Simulation summary

Calculations on the reaction Rh(EtCp)(cod)* + O* → Rh(cyclo[CCH2CH2CHCHCH2CH2CH])(EtCp)* + OH* on Rh(211) precovered with 7.9 O per nm² (1.78 nm² cell, cod: 1,5-cyclooctadiene) with rev-vdW-DF2 (remark: the barrier may be too high, as the path starts above the reactants' lowest state; the surface itself rearranges) yield a C–H distance in the transition state, breaking bond of 1.47 Å, a H–O distance in the transition state, forming bond of 1.25 Å, a magnitude of the imaginary frequency at the transition state in the rigid-slab approximation of 1317 cm-1, a transition-state net Bader charge of the adsorbate of -0.21 e and an E_ZPE(TS) − E_ZPE(IS) of -0.15 eV. With rev-vdW-DF2, we obtain for the decomposition of CH3CH* into CH3C* and H* over Ni/Si-terminated NiSi(010) (lattice constants ordered b < a < c) a C–H distance in the transition state, breaking bond of 1.74 Å, a magnitude of the imaginary frequency at the transition state in the rigid-slab approximation of 916 cm-1, a transition-state net Bader charge of the adsorbate of -1.41 e and an E_ZPE(TS) − E_ZPE(IS) of -0.14 eV.